{"compound": "Mg2IrSi", "space_group": "P63/mmc", "system": "(0001) surface", "method": "r2SCAN", "work function Φ [eV]": 2.6}